r2SCAN+rVV10 run on MgCa2Te3 [#166] finished: net magnetic moment = 0.00 μB per atom
r2SCAN+rVV10 run on BeGeN2 [Pna21] finished: net magnetic moment = 0.00 μB per atom
r2SCAN+rVV10 run on TmKS2 [#166] (remark: 4f moments left out) finished: net magnetic moment = 0.00 μB per atom
r2SCAN+rVV10 run on half-Heusler BiPtLu finished: net magnetic moment = 0.00 μB per atom
r2SCAN+rVV10 run on Ge2SeS [Pmc21] finished: net magnetic moment = 0.00 μB per atom
r2SCAN run on KBaBiNbO6 [F-43m] finished: net magnetic moment = 0.00 μB per atom
r2SCAN+rVV10 run on Cu3RbSe2 [#166] finished: net magnetic moment = 0.00 μB per atom
rev-vdW-DF2 run on HfPo2Te3 [#63] finished: net magnetic moment = 0.00 μB per atom
r2SCAN+D4 run on Hf4C3Cl2 [P-3m1] finished: net magnetic moment = 0.00 μB per atom
r2SCAN+rVV10 run on Nd4SbTe3 [#221] (remark: 4f moments left out) finished: net magnetic moment = 0.00 μB per atom
r2SCAN+U run on CuCaO2 [#65] finished: net magnetic moment = 0.00 μB per atom
r2SCAN+rVV10 run on orthorhombic ReCsO4 finished: net magnetic moment = 0.00 μB per atom
r2SCAN+rVV10 run on Mo3In2ZnN6 [#160] finished: net magnetic moment = 0.00 μB per atom
r2SCAN+rVV10 run on ThGe4S6 [#2] finished: net magnetic moment = 0.00 μB per atom
r2SCAN run on Au4Ag4Li [#139] finished: net magnetic moment = 0.00 μB per atom
r2SCAN run on CdPb3O4 [#218] finished: net magnetic moment = 0.00 μB per atom
r2SCAN run on Mg12Sc2N3 [#156] finished: net magnetic moment = 0.00 μB per atom
r2SCAN run on TiFeGdPbO6 [#7] finished: net magnetic moment = 0.00 μB per atom
r2SCANh run on Ga4Au3LiS8 [#26] finished: net magnetic moment = 0.00 μB per atom
r2SCAN+rVV10 run on CdCu2P8 [#15] finished: net magnetic moment = 0.00 μB per atom
r2SCAN run on Cu3WSbTe3 [R3m] finished: net magnetic moment = 0.00 μB per atom
r2SCAN run on VMo3O11F [Pc] finished: net magnetic moment = 0.00 μB per atom
rev-vdW-DF2 run on Sr2SnAsF3 [P3m1] finished: net magnetic moment = 0.00 μB per atom
r2SCAN+rVV10 run on chalcopyrite MgSiN2 finished: net magnetic moment = 0.00 μB per atom
r2SCAN run on In3Ag8La [#141] finished: net magnetic moment = 0.00 μB per atom
r2SCAN run on TiAcO3 [#140] finished: net magnetic moment = 0.00 μB per atom
r2SCAN run on Ti2SnO5 [Cmcm] finished: net magnetic moment = 0.00 μB per atom
r2SCAN run on Al3Co2Lu [#191] finished: net magnetic moment = 0.00 μB per atom
r2SCAN run on BeIr4Si2 [#62] finished: net magnetic moment = 0.00 μB per atom
r2SCAN run on Fe4NaCsAs4 [#123] finished: net magnetic moment = 0.00 μB per atom
r2SCAN run on SrCaSnSiO4I2 [P-1] finished: net magnetic moment = 0.00 μB per atom
PBEsol run on MnSiP5 [#8] finished: net magnetic moment = 0.00 μB per atom